First-principles data

At the DFT (PBEsol) level, C at the N position (next to 2 Hf and 4 Zr) in HfZrN<sub>2</sub> (P4/mmm, tetragonal) (on 1 of 16 sublattice sites) shows a lattice constant a of 3.203 Å, a lattice constant c of 4.530 Å, a mean distance from the doped site to its 6 nearest neighbours of 2.253 Å and a change in volume per atom of 0.496 %.